Computed values

- CaGa2S4 (#66): r²SCAN net moment 0.00 μB/atom
- Ti5GeSi2 (#140): r²SCAN net moment 0.00 μB/atom